compound & space group & system & functional & result & experiment \\
\hline
LaO$_{2}$ & #225 & - & r2SCAN-L & cell volume per atom 16 Å3/atom & - \\
Nb$_{4}$Mn$_{2}$Ir$_{4}$NiPtAl$_{4}$ & #121 & - & MN15-L & calculated bandgap 0.0 eV & - \\
Be$_{2}$Zn$_{3}$S$_{5}$ & #160 & -1.2% uniaxial strain along [0001] & DFT (PBEsol) & strain energy 1.229 meV atom⁻¹; stress along the uniaxial loading direction (positive for tension) -1.804 GPa & - \\
beta′-TiNi$_{2}$Al & - & -0.8% biaxial strain in the (001) plane & DFT (r2SCAN) & crystallographic density D$_{x}$ 6.425 g/cc; average nearest-neighbor distance 2.527 Å; smallest first-neighbour distance of aluminum 2.527 Å; largest Al–ligand distance in the first coordination shell 2.527 Å; (001) out-of-plane strain 1.026 % & unstrained TiNi2Al (DO3, Fm-3m): density 6.38 g/cm³ \\